DFT results

- initially bare bixbyite Y<sub>2</sub>O<sub>3</sub>(111) surface after replacement of 3.1 O/nm² with Cl (2 Cl per O replaced), 1.94 nm² surface cell: r2SCAN+rVV10 (remark: a rebuilt layer, which a real surface needn't reach) number of back bonds broken in the simulation cell 2